Computed values

TaNb2W6Al3 (Immm) / r2SCAN (remark: doubtful: the cell and its end members may not have kept one structure) / energy of mixing from TaW2Al and NbW2Al in the Fm-3m structure: -1.055 meV/atom